DFT results

With PBEsol, we obtain for tetragonal HfO9Sn2Sr3 in P4/mmm, No. 123 a ΔHf of -2.70 eV/atom.
Calculations on monoclinic AsNbP in Cm, No. 8 with SevenNet-0 (machine-learned potential) yield a ΔHf of -0.59 eV/atom.
Calculations on tetragonal AuMg6Pd in P4/mmm, No. 123 with PET-OMat-S (machine-learned potential) yield a ΔHf of -0.35 eV/atom.
With PBE+D3, we obtain for orthorhombic AsIn3Sb2 in Imm2, No. 44 (remark: doubtful: it includes the strain energy of another functional's geometry) a ΔHf of -0.15 eV/atom.
With PBE+D3(BJ), we obtain for TaW2HfS8 in P-6m2 a ΔHf of -1.10 eV/atom.
With r2SCAN, we obtain for hexagonal HfSSe in P-6m2, No. 187 (remark: doubtful: it includes the strain energy of another functional's geometry) a ΔHf of -1.45 eV/atom.
With MACE-MPA-0 (machine-learned potential), we obtain for hexagonal Al3C6Ti4 in P6_3/mmc, No. 194 a ΔHf of -0.54 eV/atom.
When AlAu (phase not stated) is measured, the formation enthalpy is -18.5 kcal/mol, or -0.401 eV/atom (298 K). Calculations on orthorhombic AlAu in Cmmm, No. 65 with r2SCAN yield a ΔHf of -0.27 eV/atom.
With LAK, we obtain for monoclinic Hf2O10Ta3 in C2/m, No. 12 (remark: doubtful: it includes the strain energy of another functional's geometry) a ΔHf of -3.05 eV/atom.
Calculations on AsSbSe3 in Pnma with LDA yield a ΔHf of -0.15 eV/atom.
Measurements on VO2 (P42/mnm) find a formation enthalpy of -713 kJ/mol (tetragonal). With PBE+D2, we obtain for rutile VO2 in P42/mnm (remark: doubtful: it includes the strain energy of another functional's geometry) a ΔHf of -2.43 eV/atom.
With PBEsol, we obtain for tetragonal Hg5Se4Te in I-4m2, No. 119 a ΔHf of -0.17 eV/atom.
Calculations on tetragonal IrMnTi2 in P4/mmm, No. 123 with r2SCAN (remark: doubtful: it includes the strain energy of another functional's geometry) yield a ΔHf of -0.67 eV/atom.
Calculations on Sr2ZrHfO6 in Amm2 with PW91 (remark: doubtful: it includes the strain energy of another functional's geometry) yield a ΔHf of -3.47 eV/atom.
With PBEsol, we obtain for rhombohedral AgAlCu2 in R3m, No. 160 a ΔHf of -0.09 eV/atom.
Calculations on tetragonal nickel niobate in P4_2/mnm, No. 136 with PBEsol yield a ΔHf of -2.30 eV/atom.
With PBEsol, we obtain for tetragonal CoCu in P4/nmm, No. 129 a ΔHf of 0.09 eV/atom.
With MS2, we obtain for tetragonal AlInO3 in I4/mcm, No. 140 (remark: doubtful: it includes the strain energy of another functional's geometry) a ΔHf of -2.32 eV/atom.
With PBE, we obtain for Tl4Ga4Se6TeS in Amm2 a ΔHf of -0.54 eV/atom.
With SevenNet-l3i5 (machine-learned potential), we obtain for trigonal AuCu5Sn6 in P-3m1, No. 164 a ΔHf of -0.04 eV/atom.
With PBE, we obtain for CaZnO2 in P3m1 a ΔHf of -2.15 eV/atom.
Calculations on cubic Ba2GaO6Os in Fm-3m, No. 225 with r2SCAN (remark: not the ground state) yield a ΔHf of -2.25 eV/atom.
Calculations on monoclinic HgMg3O4 in P2/m, No. 10 with PBE yield a ΔHf of -1.92 eV/atom.
With r2SCAN, we obtain for monoclinic AlBIn2P4 in Cm, No. 8 a ΔHf of -0.22 eV/atom.